When MgZnAg₄Si₂S₈ in Amm2 is calculated with DFT (LDA), the energy of mixing from MgAg2SiS4 and ZnAg2SiS4 in the I-42m structure is 4.119 meV/atom.